r²SCAN run on CsCl-type PdIn, aluminum substitutional on indium, 1 in 16 finished: density of states within about 0.4 eV of the Fermi level = 0.323 states/eV per atom
r²SCAN run on Ta₂Ge (Pnma) finished: density of states within about 0.4 eV of the Fermi level = 0.346 states/eV per atom
HSE06 run on Pt5Se9Te (P1) finished: density of states within about 0.4 eV of the Fermi level = 0.181 states/eV per atom
OFR2 run on Ca₂Rh₂As (P-1), bismuth substitutional on arsenic, 1 in 6 finished: density of states within about 0.4 eV of the Fermi level = 0.395 states/eV per atom
PBEsol run on Ta₂NbSi₂ (P4/mbm), scandium substitutional on niobium, 1 in 6 finished: density of states within about 0.4 eV of the Fermi level = 0.515 states/eV per atom
LDA run on TiNbZn₄ (F-43m), neutral titanium-on-niobium antisite defect, 24-atom cell finished: density of states within about 0.4 eV of the Fermi level = 1.015 states/eV per atom
LDA run on TiAl₂ (Pmmn), neutral interstitial hydrogen, 24-atom cell finished: density of states within about 0.4 eV of the Fermi level = 0.700 states/eV per atom
PBEsol run on ZrPtSi₂ (P2₁/m), neutral platinum vacancy, 32-atom cell finished: density of states within about 0.4 eV of the Fermi level = 0.303 states/eV per atom
PBEsol run on Hf₆FeGe₂ (P31m), neutral interstitial nitrogen, 27-atom cell finished: density of states within about 0.4 eV of the Fermi level = 0.794 states/eV per atom
WC run on TiFe₄Au (F-43m), scandium substitutional on titanium, 1 in 4 (remark: doubtful) finished: density of states within about 0.4 eV of the Fermi level = 0.968 states/eV per atom, spin polarisation near the Fermi level = -35.01 %, net spin moment of the cell = 31 μB, largest spin moment on one atom = 2.092 μB
LAK run on Nb₂CN (P-6m2) finished: density of states within about 0.4 eV of the Fermi level = 0.377 states/eV per atom
vdW-DF2 run on beta-Ti3Au (Pm-3n) finished: density of states within about 0.4 eV of the Fermi level = 1.295 states/eV per atom